First-principles data

tetragonal Rb$_2$NaHgF$_6$(100) (space group No. 87) (9.2 Å thick) was studied in DFT-HSE06, where its WF equals 7.96 eV.
Within DFT-PBEsol, Hf3Co2Si2Ge (space group Cmc21) is found to have a volume of 15.0 A^3/atom.
Within DFT-r2SCAN, Hf3ZrRh2 (space group P4/mmm) is found to have a lattice constant a of 3.281 Å and a lattice constant c of 10.54 Å.
triclinic Ti$_2$CoIn (space group No. 2) was studied in DFT-PBEsol, where its volume equals 16.3 A^3/atom.
A $\mathrm{Nb_{Si}}$ center in Heusler MnCo$_2$Si (space group No. 225) (sublattice concentration 1/8) was studied in r2SCAN+rVV10, where its density of electronic states g(E) within roughly 0.4 eV on either side of the Fermi level equals 0.299 states/eV per atom, its spin polarization P close to the Fermi level equals 86.82 %, its total magnetic moment per cell equals 41 Bohr magnetons and its max. atomic spin moment m$_s$ equals 3.250 Bohr magnetons.
Within DFT-r2SCAN, a (11-20)-cut slab of MnCuGa (ca. 8 Å thick, outermost copper exchanged for nickel) is found to have a WF of 4.55 eV.
A neutral $\mathrm{V_{Pd}}$ center in tetragonal Mn$_2$Pt$_9$Pd (space group No. 123) (supercell of 48 atoms) was studied in BEEF-vdW (remark: doubtful), where its total magnetic moment per cell equals 36.76 Bohr magnetons.
A neutral $\mathrm{V_{Ni}}$ center (site 1 of 4) in orthorhombic MnFePd$_2$Ni$_4$ (space group No. 25) (32-atom host supercell, chemical potentials taken from the elemental phases) was studied in MACE-MPA-0 (machine-learned potential), where its defect formation energy equals 1.49 eV.
As measured, bulk IrSn2 (Fm-3m) has a band gap of 0 eV (a metal, no gap). cubic IrSn$_2$(311) (space group No. 225) (5.7 Å thick) was studied in DFT-HSE06, where its calculated VBM–CBM gap equals 0.00 eV.
hexagonal Zr$_2$CoGa$_3$(10-10) (space group No. 194) (9.0 Å thick) was studied in MACE-MPA-0 (machine-learned potential), where its surface formation energy equals 1.59 J/m^2.
A neutral $\mathrm{Y_{Ca}}$ center in tetragonal CaMg$_6$Y (space group No. 123) (32-atom host supercell, chemical potentials taken from the elemental phases) was studied in DFT-HSE06 (remark: doubtful: it includes the strain energy of another functional's geometry), where its defect formation energy equals -0.27 eV.
trigonal MgYCuP$_2$(11-20) (space group No. 156) (16.0 Å thick) was studied in PET-OMat-S (machine-learned potential), where its surface formation energy equals 1.00 J/m^2.
cubic TiRhCoZn (space group No. 216) was studied in DFT-HSE06, where its calculated VBM–CBM gap equals 0.00 eV.
The (110) surface of ZrTiMoPd (space group F-43m) (4.5 Å film) was studied in SevenNet-0 (machine-learned potential), where its surface formation energy equals 1.58 J/m^2.
LaCeIr2Ga6 (space group Amm2) was studied in DFT-r2SCAN, where its volume equals 19.4 A^3/atom.
Within r2SCAN+SOC, a neutral $\mathrm{Ba_{Au}}$ center in tetragonal Ba$_5$AuAg$_4$ (space group No. 123) (40-atom host supercell, chemical potentials taken from the elemental phases) (remark: doubtful: it includes the strain energy of another functional's geometry) is found to have a defect formation energy of 2.51 eV.
trigonal Nb$_3$Mn$_8$In (space group No. 156) was studied in DFT-PBEsol, where its density of electronic states g(E) within roughly 0.4 eV on either side of the Fermi level equals 1.250 states/eV per atom, its spin polarization P close to the Fermi level equals 0.74 % and its max. atomic spin moment m$_s$ equals 0.497 Bohr magnetons.
Within DFT-r2SCAN, the (001) surface of Ca2Ir2GaAl (space group C2/c) (6.2 Å film) is found to have a mean distance to the closest neighbouring atom of 2.642 Å, a slab thickness d between the centres of the outermost atoms of 4.144 Å and a minimum interatomic distance of 2.400 Å.
Within DFT-PBEsol, monoclinic Ag$_2$In$_2$SeTe$_3$ (space group No. 5) is found to have a ΔE$_f$ of -0.25 eV per atom.
A neutral Si vacancy (next to 3 Rh, 1 Si and 5 Y) in Y2RhSi2 (space group C2/m) (30-atom cell) was studied in DFT-r2SCAN, where its density of electronic states g(E) within roughly 0.4 eV on either side of the Fermi level equals 0.558 states/eV per atom.
Within HISS, tetragonal MnFe$_7$(100) (space group No. 139) (9.9 Å thick) (remark: doubtful: it includes the strain energy of another functional's geometry) is found to have a surface formation energy of 1.88 J/m^2.
Within DFT-HSE06, a (100)-cut slab of NbPd$_8$ (film thickness ~8 Å, {110}-oriented with respect to the parent cubic axes, Ni in place of the outermost Pd) (remark: doubtful) is found to have a WF of 4.28 eV.
trigonal SrRu$_2$O$_6$ (space group No. 162) was studied in DFT-r2SCAN, where its ΔE$_f$ equals -1.62 eV per atom.
Within DFT-r2SCAN, trigonal HfNb$_2$VN$_4$(11-20) (space group No. 156) (4.4 Å thick) is found to have a density of electronic states g(E) within roughly 0.2 eV on either side of the Fermi level of 0.575 states/eV per atom.